Simulation summary

When the elementary step BH3* → BH2* + H* on (CH3)3CN-covered Mo(110) with 2.9 preadsorbed (CH3)3CN per nm² (slab area 1.75 × 10⁻¹⁴ cm² per cell) is calculated with r2SCAN+rVV10//rev-vdW-DF2 (remark: the same calculation in rev-vdW-DF2 missed its lab check on clean surfaces' barriers; the barrier may be too high, as the path starts above the reactants' lowest state; any barrier to entering the layer is left out), the transition-state energy referenced to the vapour-phase reactant is -2.66 eV.
When the reaction Ru(EtCp)(dmpd)* → Ru(cyclo[C(CHCH3)CHCHCHCH])(dmpd)* + H* on Ru(0001) precovered with 1.3 (EtCp) per nm² (1.59 nm² cell, dmpd: 2,4-dimethylpentadienyl) is calculated with RPBE//rev-vdW-DF2 (remark: any barrier to entering the layer is left out), the transition-state energy referenced to the vapour-phase reactant is 1.77 eV.
We ran rev-vdW-DF2 on the reaction Rh(acac)(cod)* → Rh(CH3C(O)CHC(CH2)O)(cod)* + H* on Rh(111) precovered with 5.7 NH per nm² (1.57 nm² cell, acac: acetylacetonate, cod: 1,5-cyclooctadiene) (remark: this method missed its lab check on clean surfaces' barriers; any barrier to entering the layer is left out) and found that its transition-state energy referenced to the vapour-phase reactant is 0.02 eV.
We ran RPBE//rev-vdW-DF2 on the reaction BHF2* → BHF* + F* on Ir(211) (remark: only an estimate, as no saddle converged) and found that its transition-state energy referenced to the vapour-phase reactant is 0.60 eV.